Calculated properties

3C-silicon carbide, Co dopant on a Si site, q = +1, n$_{def}$ = 1 × 10²⁰ cm⁻³, no scattering by free carriers by r2SCAN + T-matrix and Boltzmann transport (remark: this method missed its lab check on dopants that give free carriers; the defect's scattering is probably a little low; may not be converged in the phonon mesh) -> κ$_L$ (300 K, defect IFC perturbation only) 391 W/m-K
wurtzite aluminum nitride (space group P6$_3$mc), B dopant on a N site, charge state -2, free-carrier scattering neglected, directionally averaged by HSE06 (partly with r2SCAN force constants) + T-matrix and Boltzmann transport (remark: the same calculation in r2SCAN missed its lab check on dopants that give free carriers; the defect's scattering is probably a little low; the change in the bonds probably reaches beyond the atoms calculated) -> 300 K lattice thermal conductivity at a defect density of 1E17 cm-3 340 W/m-K, phonon thermal conductivity at 300 K and a defect density of 1 × 10¹⁸ cm⁻³ 335 W/m-K, lattice thermal conductivity at 300 K for a defect concentration of 1 × 10¹⁹ cm⁻³ 304 W/m-K, lattice contribution to the thermal conductivity at 300 K with 1 × 10²⁰ defects per cm³ 189 W/m-K, κ$_{ph}$ (T = 300 K, n$_{def}$ = 1 × 10²¹ cm⁻³) 70.4 W/m-K
α-Al2O3 (space group R-3c), K on Al's site, charge -2, K relaxed off the site, no free-carrier scattering, averaged over directions by PBEsol (partly with r2SCAN force constants) + T-matrix and Boltzmann transport (remark: the same calculation in r2SCAN missed its lab check on dopants that give free carriers; the defect's scattering is probably a little low) -> 300 K lattice thermal conductivity at a defect density of 1E17 cm-3 36.4 W/m-K, phonon thermal conductivity at 300 K and a defect density of 1 × 10¹⁸ cm⁻³ 36.3 W/m-K, lattice thermal conductivity at 300 K for a defect concentration of 1 × 10¹⁹ cm⁻³ 34.9 W/m-K, lattice contribution to the thermal conductivity at 300 K with 1 × 10²⁰ defects per cm³ 27.5 W/m-K, κ$_{ph}$ (T = 300 K, n$_{def}$ = 1 × 10²¹ cm⁻³) 14.4 W/m-K
zinc-blende indium phosphide (space group F-43m), Sb dopant on an In site, q = +2, n$_{def}$ = 1 × 10²⁰ cm⁻³, no scattering by free carriers by PBEsol (partly with r2SCAN force constants) + T-matrix and Boltzmann transport (remark: the same calculation in r2SCAN missed its lab check on dopants that give free carriers) -> phonon thermal conductivity at 300 K with the defect's mass mismatch but unchanged force constants 50.3 W/m-K
zinc-blende Ge$_{0.5}$Si$_{0.5}$, Li interstitial, ordered model, q = +1, without phonon-carrier scattering by PBEsol (partly with r2SCAN force constants) + T-matrix and Boltzmann transport (remark: the same calculation in r2SCAN missed its lab check on dopants that give free carriers; the real, disordered material conducts heat much less well) -> 300 K lattice thermal conductivity at a defect density of 1E17 cm-3 109 W/m-K, phonon thermal conductivity at 300 K and a defect density of 1 × 10¹⁸ cm⁻³ 109 W/m-K, lattice thermal conductivity at 300 K for a defect concentration of 1 × 10¹⁹ cm⁻³ 106 W/m-K, lattice contribution to the thermal conductivity at 300 K with 1 × 10²⁰ defects per cm³ 91.4 W/m-K, κ$_{ph}$ (T = 300 K, n$_{def}$ = 1 × 10²¹ cm⁻³) 55.8 W/m-K
c-boron arsenide, C interstitial, net charge: +1, unpaired electrons: 1, free-carrier scattering omitted by r2SCAN + T-matrix and Boltzmann transport (remark: this method missed its lab check on dopants that give free carriers; leaves out scattering by the defect's spin or reorientation) -> 300 K lattice thermal conductivity at a defect density of 1E17 cm-3 1430 W/m-K, phonon thermal conductivity at 300 K and a defect density of 1 × 10¹⁸ cm⁻³ 1230 W/m-K, lattice thermal conductivity at 300 K for a defect concentration of 1 × 10¹⁹ cm⁻³ 591 W/m-K, lattice contribution to the thermal conductivity at 300 K with 1 × 10²⁰ defects per cm³ 158 W/m-K, κ$_{ph}$ (T = 300 K, n$_{def}$ = 1 × 10²¹ cm⁻³) 51.6 W/m-K
wurtzite beryllium oxide, Si dopant on a Be site, defect charge q = 0, orientation-averaged by PBEsol (partly with r2SCAN force constants) + T-matrix and Boltzmann transport (remark: the same calculation in r2SCAN missed its lab check; rough, as a distortion around the defect is nearly unstable) -> 300 K lattice thermal conductivity at a defect density of 1E17 cm-3 370 W/m-K, phonon thermal conductivity at 300 K and a defect density of 1 × 10¹⁸ cm⁻³ 361 W/m-K, lattice thermal conductivity at 300 K for a defect concentration of 1 × 10¹⁹ cm⁻³ 295 W/m-K, lattice contribution to the thermal conductivity at 300 K with 1 × 10²⁰ defects per cm³ 123 W/m-K, κ$_{ph}$ (T = 300 K, n$_{def}$ = 1 × 10²¹ cm⁻³) 28.0 W/m-K
zinc-blende AlP (space group F-43m), O on P's site, charge -1, O relaxed off the site, no free-carrier scattering, 1e20 defects/cm³ by r2SCAN + T-matrix and Boltzmann transport (remark: this method missed its lab check on dopants that give free carriers) -> phonon thermal conductivity at 300 K with the defect's mass mismatch but unchanged force constants 94.6 W/m-K
indium gallium zinc oxide (space group R3m), N dopant on an O site, ordered configuration, O site (3 Ga, 1 Zn neighbors), charge state q = 0, 1 unpaired e⁻, orientationally averaged by r2SCAN + T-matrix and Boltzmann transport (remark: this method missed its lab check; leaves out scattering by the defect's spin or reorientation; the real, disordered material conducts heat much less well) -> 300 K lattice thermal conductivity at a defect density of 1E17 cm-3 24.8 W/m-K, phonon thermal conductivity at 300 K and a defect density of 1 × 10¹⁸ cm⁻³ 24.8 W/m-K, lattice thermal conductivity at 300 K for a defect concentration of 1 × 10¹⁹ cm⁻³ 24.7 W/m-K, lattice contribution to the thermal conductivity at 300 K with 1 × 10²⁰ defects per cm³ 24.3 W/m-K, κ$_{ph}$ (T = 300 K, n$_{def}$ = 1 × 10²¹ cm⁻³) 21.4 W/m-K
aluminum antimonide (space group F-43m), O interstitial, q = -2, n$_{def}$ = 1 × 10²⁰ cm⁻³, no scattering by free carriers by PBEsol (partly with r2SCAN force constants) + T-matrix and Boltzmann transport (remark: the same calculation in r2SCAN missed its lab check on dopants that give free carriers; the defect's scattering is probably a little low) -> phonon thermal conductivity at 300 K including only the defect's force-constant perturbation and not its mass 16.8 W/m-K
beta-Si3N4 (space group P63/m), H on N's site, 2c (on the threefold axis) N site, neutral, H relaxed off the site, 1e20 defects/cm³, averaged over directions by PBEsol (partly with r2SCAN force constants) + T-matrix and Boltzmann transport (remark: the same calculation in r2SCAN missed its lab check; this method makes the pure crystal's conductivity far too high; rough, as an atom is too loosely held to be harmonic) -> phonon thermal conductivity at 300 K with the defect's mass mismatch but unchanged force constants 153 W/m-K, κ$_L$ (300 K, defect IFC perturbation only) 65.4 W/m-K
wurtzite InN (space group P63mc), F on N's site, charge +2, no free-carrier scattering, 1e20 defects/cm³ by PBEsol (partly with r2SCAN force constants) + T-matrix and Boltzmann transport (remark: the same calculation in r2SCAN missed its lab check on dopants that give free carriers; the defect's scattering is probably a little low; the host's gap nearly or wholly closes in this functional) -> κ$_{lat}$ perpendicular to c at 300 K 52.0 W/m-K, c-axis lattice thermal conductivity κ$_L$ at 300 K 52.9 W/m-K
boron nitride (space group F-43m), F dopant on a N site, uncharged defects, concentration 1×10^20 cm^-3 by PBEsol (partly with r2SCAN force constants) + T-matrix and Boltzmann transport (remark: the same calculation in r2SCAN missed its lab check; from a small supercell, whose images affect the defect strongly; rough, as a distortion around the defect is nearly unstable) -> phonon thermal conductivity at 300 K with the defect's mass mismatch but unchanged force constants 814 W/m-K, κ$_L$ (300 K, defect IFC perturbation only) 387 W/m-K
c-indium oxide, Ni dopant on an In site, In site with S$_6$ symmetry, charge state +1, free-carrier scattering neglected, defect concentration 1 × 10²⁰ cm⁻³ by HSE06 (partly with r2SCAN force constants) + T-matrix and Boltzmann transport (remark: the same calculation in r2SCAN missed its lab check on dopants that give free carriers; the defect's scattering is probably a little low; the change in the bonds probably reaches beyond the atoms calculated) -> lattice thermal conductivity at 300 K with a boundary scattering length of 20 nm 3.56 W/m-K, lattice thermal conductivity at 300 K with a boundary scattering length of 100 nm 5.82 W/m-K, lattice thermal conductivity at 300 K with a boundary scattering length of 1000 nm 9.64 W/m-K
β-gallium oxide (space group C2/m), W dopant on a Ga site, octahedral Ga site, +3 charge state, phonon-carrier scattering neglected, defect concentration 1×10²⁰ cm⁻³, lattice parameters b < c < a by PBEsol (partly with r2SCAN force constants) + T-matrix and Boltzmann transport (remark: the same calculation in r2SCAN missed its lab check on dopants that give free carriers; the defect's scattering is probably a little low; the change in the bonds probably reaches beyond the atoms calculated) -> a-axis phonon thermal conductivity at 300 K 7.68 W/m-K, κ$_L$ along b at 300 K 12.1 W/m-K, lattice contribution to the thermal conductivity normal to both the a and b axes at 300 K 10.1 W/m-K
diamond cubic Si (space group Fd-3m), interstitial Ti, charge +1, 3 unpaired electrons, no free-carrier scattering by r2SCAN + T-matrix and Boltzmann transport (remark: this method missed its lab check on dopants that give free carriers; leaves out scattering by the defect's spin or reorientation) -> 300 K lattice thermal conductivity at a defect density of 1E17 cm-3 165 W/m-K, phonon thermal conductivity at 300 K and a defect density of 1 × 10¹⁸ cm⁻³ 163 W/m-K, lattice thermal conductivity at 300 K for a defect concentration of 1 × 10¹⁹ cm⁻³ 150 W/m-K, lattice contribution to the thermal conductivity at 300 K with 1 × 10²⁰ defects per cm³ 98.0 W/m-K, κ$_{ph}$ (T = 300 K, n$_{def}$ = 1 × 10²¹ cm⁻³) 40.1 W/m-K
diamond (carbon), substitutional Cl, q = -1, 2S = 2, no scattering by free electrons or holes by PBEsol (partly with r2SCAN force constants) + T-matrix and Boltzmann transport (remark: the same calculation in r2SCAN missed its lab check on dopants that give free carriers; leaves out scattering by the defect's spin or reorientation; rough, as it's largely extrapolated to long waves; from a small supercell, whose images affect the defect strongly; the force constants are rough) -> κ$_{ph}$ (T = 300 K, n$_{def}$ = 1 × 10²¹ cm⁻³) 188 W/m-K
zinc-blende AlAs (space group F-43m), Sn on As's site, charge -1, no free-carrier scattering by r2SCAN + T-matrix and Boltzmann transport (remark: this method missed its lab check on dopants that give free carriers; the defect's scattering is probably a little low) -> 300 K lattice thermal conductivity at a defect density of 1E17 cm-3 100 W/m-K, phonon thermal conductivity at 300 K and a defect density of 1 × 10¹⁸ cm⁻³ 97.9 W/m-K, lattice thermal conductivity at 300 K for a defect concentration of 1 × 10¹⁹ cm⁻³ 81.8 W/m-K, lattice contribution to the thermal conductivity at 300 K with 1 × 10²⁰ defects per cm³ 43.9 W/m-K, κ$_{ph}$ (T = 300 K, n$_{def}$ = 1 × 10²¹ cm⁻³) 17.9 W/m-K
wurtzite gallium nitride, Ru dopant on a Ga site, direction-averaged, q = +1, n$_{def}$ = 1e20 cm⁻³, carrier-phonon scattering not included by PBEsol (partly with r2SCAN force constants) + T-matrix and Boltzmann transport (remark: the same calculation in r2SCAN missed its lab check on dopants that give free carriers; from a small supercell, whose images affect the defect strongly) -> phonon thermal conductivity at 300 K with the defect's mass mismatch but unchanged force constants 182 W/m-K
zinc-blende GaP (space group F-43m), F on P's site, charge +2, F relaxed off the site, no free-carrier scattering, 1e20 defects/cm³ by r2SCAN + T-matrix and Boltzmann transport (remark: this method missed its lab check on dopants that give free carriers; the defect's scattering is probably a little low) -> lattice thermal conductivity at 300 K with a boundary scattering length of 20 nm 5.60 W/m-K, lattice thermal conductivity at 300 K with a boundary scattering length of 100 nm 10.1 W/m-K, lattice thermal conductivity at 300 K with a boundary scattering length of 1000 nm 16.2 W/m-K
alpha-germanium, F interstitial, q = -1, n$_{def}$ = 1 × 10²⁰ cm⁻³, no scattering by free carriers by PBEsol (partly with r2SCAN force constants) + T-matrix and Boltzmann transport (remark: the same calculation in r2SCAN missed its lab check on dopants that give free carriers; the host's gap nearly or wholly closes in this functional) -> lattice thermal conductivity at 300 K with a boundary scattering length of 20 nm 6.39 W/m-K, lattice thermal conductivity at 300 K with a boundary scattering length of 100 nm 12.6 W/m-K, lattice thermal conductivity at 300 K with a boundary scattering length of 1000 nm 23.0 W/m-K
zinc-blende gallium arsenide (space group F-43m), W dopant on a Ga site, charge state +1, 2 unpaired electrons, free-carrier scattering neglected, defect concentration 1 × 10²⁰ cm⁻³ by HSE06 (partly with r2SCAN force constants) + T-matrix and Boltzmann transport (remark: the same calculation in r2SCAN missed its lab check on dopants that give free carriers; the defect's scattering is probably a little low; leaves out scattering by the defect's spin or reorientation) -> κ$_L$ (300 K, defect IFC perturbation only) 35.6 W/m-K
zinc-blende indium arsenide (space group F-43m), Ge dopant on an In site, q = +1, n$_{def}$ = 1 × 10²⁰ cm⁻³, no scattering by free carriers by PBEsol (partly with r2SCAN force constants) + T-matrix and Boltzmann transport (remark: the same calculation in r2SCAN missed its lab check on dopants that give free carriers; the defect's scattering is probably a little low; the host's gap nearly or wholly closes in this functional) -> lattice thermal conductivity at 300 K with a boundary scattering length of 20 nm 2.78 W/m-K, lattice thermal conductivity at 300 K with a boundary scattering length of 100 nm 5.63 W/m-K, lattice thermal conductivity at 300 K with a boundary scattering length of 1000 nm 10.8 W/m-K
B1 magnesium oxide, Ce dopant on a Mg site, q = +2, n$_{def}$ = 1 × 10²⁰ cm⁻³, no scattering by free carriers by PBEsol (partly with r2SCAN force constants) + T-matrix and Boltzmann transport (remark: the same calculation in r2SCAN missed its lab check on dopants that give free carriers; the defect's scattering is probably a little low) -> lattice thermal conductivity at 300 K with a boundary scattering length of 20 nm 15.0 W/m-K, lattice thermal conductivity at 300 K with a boundary scattering length of 100 nm 21.8 W/m-K, lattice thermal conductivity at 300 K with a boundary scattering length of 1000 nm 27.8 W/m-K
wurtzite zinc oxide (space group P6$_3$mc), Sn dopant on a Zn site, direction-averaged, q = +2, n$_{def}$ = 1e20 cm⁻³, carrier-phonon scattering not included by HSE06 (partly with r2SCAN force constants) + T-matrix and Boltzmann transport (remark: the same calculation in r2SCAN missed its lab check on dopants that give free carriers; the defect's scattering is probably a little low; the change in the bonds probably reaches beyond the atoms calculated) -> lattice thermal conductivity at 300 K with a boundary scattering length of 20 nm 9.07 W/m-K, lattice thermal conductivity at 300 K with a boundary scattering length of 100 nm 16.5 W/m-K, lattice thermal conductivity at 300 K with a boundary scattering length of 1000 nm 26.8 W/m-K